{"compound": "IrCo₃Si₄ (iridium cobalt silicide)", "space_group": "R3, no. 146", "method": "DFT (LDA)", "remark": "doubtful: it includes the strain energy of another functional's geometry", "E_form [eV atom⁻¹]": -0.71}
{"compound": "SrZn₂ intermetallic", "space_group": "I4₁/amd, no. 141", "method": "DFT-r2SCAN", "E_form [eV atom⁻¹]": -0.25}
{"compound": "La2PtCuP2", "space_group": "P-6m2", "method": "DFT-PBEsol", "E_form [eV atom⁻¹]": -1.21}
{"compound": "KLiCu2Br4", "space_group": "I222", "method": "DFT (LDA)", "remark": "doubtful: it includes the strain energy of another functional's geometry", "E_form [eV atom⁻¹]": -1.12}
{"compound": "AgRb₂GaF₆ (silver rubidium gallium fluoride)", "space_group": "P-3m1, no. 164", "method": "r2SCAN+SOC", "E_form [eV atom⁻¹]": -2.63}
{"compound": "ordered Y₂Hf₀.₅Zr₀.₅P₃", "space_group": "Cmmm, no. 65", "method": "DFT-r2SCAN", "E_form [eV atom⁻¹]": -1.72}
{"compound": "calcium hydride", "space_group": "Fm-3m, no. 225", "method": "RPA@r2SCAN", "E_form [eV atom⁻¹]": -0.62, "experiment": "CaH2 (Pnma): formation enthalpy = -195 kJ/mol (single crystal, 298 K)"}
{"compound": "MgAgAs-type ErPtSb", "method": "PET-OMat-S (machine-learned potential)", "E_form [eV atom⁻¹]": -1.21}
{"compound": "Na₂TiCrSe₄ (sodium titanium chromium selenide)", "space_group": "P2/m, no. 10", "method": "r2SCAN+rVV10", "E_form [eV atom⁻¹]": -1.24}
{"compound": "La2PbSnO6", "space_group": "R-3", "method": "PBEsol+D3(BJ)", "E_form [eV atom⁻¹]": -2.51}
{"compound": "ordered CdSnS₀.₅Se₁.₅", "space_group": "P3m1, no. 156", "method": "LAK", "E_form [eV atom⁻¹]": -0.52}
{"compound": "RbCsMgBr3Cl", "space_group": "Imm2", "method": "DFT-r2SCAN", "E_form [eV atom⁻¹]": -2.08}
{"compound": "HfPt₂S₃Se₃", "space_group": "P3m1, no. 156", "method": "HSE06+D3(BJ)", "E_form [eV atom⁻¹]": -0.84}
{"compound": "Mg₂HgSeTe₂", "space_group": "Cm, no. 8", "method": "DFT-r2SCAN", "E_form [eV atom⁻¹]": -0.86}
{"compound": "ordered K₀.₅Li₀.₅BeP", "space_group": "P-3m1, no. 164", "method": "PET-MAD-S 1.6 (machine-learned potential)", "E_form [eV atom⁻¹]": -0.60}
{"compound": "ordered GaP₀.₂₅As₀.₅Sb₀.₂₅", "space_group": "P-42m, no. 111", "method": "SCAN", "remark": "doubtful: it includes the strain energy of another functional's geometry", "E_form [eV atom⁻¹]": -0.31}
{"compound": "In₄N₂PBi", "space_group": "P3m1, no. 156", "method": "MS1", "E_form [eV atom⁻¹]": 0.22}
{"compound": "Ca₂BiInS₅ (calcium bismuth indium sulfide)", "space_group": "Cmc2₁, no. 36", "method": "vdW-DF-cx", "remark": "doubtful: it includes the strain energy of another functional's geometry", "E_form [eV atom⁻¹]": -1.31}
{"compound": "ZnScSe₂ (zinc scandium selenide)", "space_group": "R-3m, no. 166", "method": "DFT-PBEsol", "E_form [eV atom⁻¹]": -1.03}
{"compound": "SrPbSe₂ (strontium lead selenide)", "space_group": "P4/mmm, no. 123", "method": "DFT-r2SCAN", "E_form [eV atom⁻¹]": -1.54}
{"compound": "ordered Hg₀.₂₅Mg₀.₇₅Se₀.₂₅Te₀.₇₅", "space_group": "P3m1, no. 156", "method": "PET-MAD-S 1.6 (machine-learned potential)", "E_form [eV atom⁻¹]": -0.94}
{"compound": "Ta₄W₃Al intermetallic", "space_group": "Pmmm, no. 47", "method": "MACE-MPA-0 (machine-learned potential)", "E_form [eV atom⁻¹]": -0.12}
{"compound": "Na₃SbS₂Se₂", "space_group": "Fmm2, no. 42", "method": "DFT-r2SCAN", "E_form [eV atom⁻¹]": -0.92}
{"compound": "BaTa₂Se₆ (barium tantalum selenide)", "space_group": "P-31m, no. 162", "method": "DFT-r2SCAN", "E_form [eV atom⁻¹]": -1.14}